DFT results

Formula  Symmetry  Theory  Remark  Top optical phonon [cm⁻¹]
In2ZnSnN4  Pm, monoclinic  DFT (PBEsol)  without LO-TO splitting  609